Calculated properties

At the DFT-r2SCAN level, RbBaRhH6 in F-43m shows a nearest-neighbour bond length d(Rh–H) of 1.67 Å, a nearest-neighbour bond length d(Ba–H) of 2.91 Å and a nearest-neighbour bond length d(Rb–H) of 2.91 Å.
At the DFT-r2SCAN level, the magnesium aluminum germanide Mg2Al3Ge in R-3m, No. 166 shows a nearest-neighbour bond length d(Al–Ge) of 2.67 Å and a nearest-neighbour bond length d(Mg–Al) of 3.14 Å.